Cr₃Al₂Ge₄ (010) (space group Fdd2) by r²SCAN → E_surf 0.89 J/m²
PbSn2O6 (space group P321), (11-21) surface by r²SCAN → E_surf 1.24 J/m²